DFT results

## Al2PAs (P-4m2, no. 115)
PET-OMAD-S+D3(BJ) (machine-learned potential) results
shear modulus (Hill average): 38.17 GPa
Young's modulus (Hill average): 98.73 GPa
elastic constant C11: 140.1 GPa
elastic constant C12: 36.69 GPa
elastic constant C13: 62.87 GPa
elastic constant C33: 111.5 GPa